Bi–K co-substituted SrHfO3 perovskite, 1 Bi + 1 K on Sr sites in a 8-f.u. cell, cell relaxed to zero stress, most favorable configuration found, in space group Pm, pseudocubic coordinate system with a ≤ b ≤ c / r2SCAN+rVV10 (remark: not checked against measurements; the cell is polar, so this may be a frozen ferroelectric's response; includes local shifts around the defects) / ionic polarization from formal charges 6.3 μC/cm²
Ruddlesden-Popper Sr5Ti4O13 with 2 Al on Ti sites and 1 O vacancy per 2 formula units, most stable configuration found, zero-stress relaxation, SG C2, axes a ≤ b as in the ideal Ruddlesden-Popper cell / r2SCAN+rVV10 (remark: not checked against measurements; the cell is polar, so this may be a frozen ferroelectric's response; includes local shifts around the defects) / ionic polarization from formal charges 2.9 μC/cm²
anatase TiO2 with 2 Y for Ti and 1 W for Ti in 16 formula units, lowest arrangement found, stress-free, space group P1, the ideal anatase cell's axes a ≤ b / PBEsol (remark: not checked against measurements; the cell is polar, so this may be a frozen ferroelectric's response; includes local shifts around the defects) / ionic polarization from formal charges 6.9 μC/cm²
perovskite PbTiO3, (110) film at -2% biaxial strain, space group Pm, pseudocubic axes a ≤ b / LDA (remark: not checked against measurements; the cell is polar, so this may be a frozen ferroelectric's response; one mode may be slightly unstable) / ionic polarization from formal charges 43.0 μC/cm²